Simulation summary

[mBEEF] Nb4MoC2N3 (P-6m2): enthalpy of formation = -0.80 eV atom⁻¹
[PBEsol] MgTiCu2 (Fm-3m): enthalpy of formation = -0.08 eV atom⁻¹
[r²SCAN] InGaAl4P2As4 (Cm): enthalpy of formation = -0.58 eV atom⁻¹
[r2SCAN+D3(BJ)] Rb3AlGa2Bi3H3 (R3) (remark: doubtful: it includes the strain energy of another functional's geometry): enthalpy of formation = -0.35 eV atom⁻¹
[HSE06] Sc6PtAuIn4 (I4/mmm): enthalpy of formation = -0.72 eV atom⁻¹
[r²SCAN] Pb3GeSSe3 (Cm): enthalpy of formation = -0.53 eV atom⁻¹
[AM05] NbAlC (P4/nmm) (remark: doubtful: it includes the strain energy of another functional's geometry): enthalpy of formation = -0.26 eV atom⁻¹
[GAM] BeZn3TeS3 (R3m): enthalpy of formation = -0.44 eV atom⁻¹
[r²SCAN] La4Ag2O (I4/mmm): enthalpy of formation = -0.99 eV atom⁻¹
[MS1] ThSiO4 (I41/amd): enthalpy of formation = -3.45 eV atom⁻¹; vs experiment: formation enthalpy -2117.5 kJ/mol (thorite, 298.15 K)
[r²SCAN] CaTeF6 (C2/m): enthalpy of formation = -2.88 eV atom⁻¹
[PET-MAD-S 1.6 (machine-learned potential)] TiVWSi6 (Fmm2): enthalpy of formation = -0.36 eV atom⁻¹
[r2SCAN+rVV10] HfWS2Se2 (C2/m): enthalpy of formation = -1.03 eV atom⁻¹
[LDA] NaRhF6 (R-3) (remark: doubtful: it includes the strain energy of another functional's geometry): enthalpy of formation = -1.95 eV atom⁻¹
[HSE06] WMoO6 (R3m): enthalpy of formation = -1.98 eV atom⁻¹
[LDA] Co2AlGa2 (P-3m1): enthalpy of formation = -0.38 eV atom⁻¹